DFT results

With HSE06, we obtain for the H$_{i}$–Hf$_{Al}$ pair in 2H-AlN (charge +1, spin 1/2, about Cs symmetry, nucleus: N with 4 Al at 1.89 to 1.90 Å, 2.29 Å from the atom with the most spin) (remark: this charge is never the stable one) a principal ¹⁴N hyperfine value (smallest in size) of 4.66 MHz, a principal ¹⁴N hyperfine value (middle in size) of 4.73 MHz, a principal ¹⁴N hyperfine value (largest in size) of 15.5 MHz and a core-polarization part of the isotropic ¹⁴N hyperfine coupling of -3.31 MHz.